- surface step CH2CHCHCHO* + O* → CH2CHCHCO* + OH* on the (211) face of rhodium: harmonic transition-state theory on rev-vdW-DF2 (remark: this method missed its lab check on barriers) log10 of the forward reaction rate per site in s⁻¹ at unit coverages and 200 °C -1.9, log10 of the forward reaction rate per site in s⁻¹ at unit coverages and 300 °C 0.7, log10 of the forward reaction rate per site in s⁻¹ at unit coverages and 400 °C 2.5, 300 °C reverse rate constant per site at unit coverages, log10(k/s⁻¹) 0.8
- BHI* → BI* + H* on Mo(321): harmonic transition-state theory on optB88-vdW//rev-vdW-DF2 (remark: the same calculation in rev-vdW-DF2 missed its lab check on barriers; a lower path, on which other bonds change too, may exist; further bonds break past the saddle) log10 of the forward rate coefficient in s⁻¹ at 200 °C 6.0, log10 of the forward rate coefficient in s⁻¹ at 300 °C 7.3, log10 of the forward rate coefficient in s⁻¹ at 400 °C 8.2, 300 °C reverse rate constant per site at unit coverages, log10(k/s⁻¹) 5.9
- BHN(C(CH3)(NCH3))(CH3)* → BN(C(CH3)(NCH3))(CH3)* + H* on the Ru(0001) surface: harmonic transition-state theory on optB88-vdW//rev-vdW-DF2 (remark: the same calculation in rev-vdW-DF2 missed its lab check on barriers) log10 of the forward rate coefficient in s⁻¹ at 200 °C 11.5, log10 of the forward rate coefficient in s⁻¹ at 300 °C 11.8, log10 of the forward rate coefficient in s⁻¹ at 400 °C 12.1, 300 °C reverse rate constant per site at unit coverages, log10(k/s⁻¹) 9.7
- dissociation of adsorbed SiH2N(CH3)2 into adsorbed N(CH3)2 and SiH2 on Si-terminated C49 TiSi2(021) (lattice parameters a < c < b): harmonic transition-state theory on rev-vdW-DF2 (remark: this method missed its lab check on barriers; no saddle was found on the path) log10 of the forward rate coefficient in s⁻¹ at 200 °C 11.8, log10 of the forward rate coefficient in s⁻¹ at 300 °C 12.4, log10 of the forward rate coefficient in s⁻¹ at 400 °C 12.8, 300 °C reverse rate constant per site at unit coverages, log10(k/s⁻¹) 9.5
- the reaction CH* + O* → OH* + C* on Ir(111): harmonic transition-state theory on optB88-vdW//rev-vdW-DF2 (remark: the same calculation in rev-vdW-DF2 missed its lab check on barriers) log10 of the forward reaction rate per site in s⁻¹ at unit coverages and 200 °C -6.7, log10 of the forward reaction rate per site in s⁻¹ at unit coverages and 300 °C -3.2, log10 of the forward reaction rate per site in s⁻¹ at unit coverages and 400 °C -0.7, 300 °C reverse rate constant per site at unit coverages, log10(k/s⁻¹) 3.3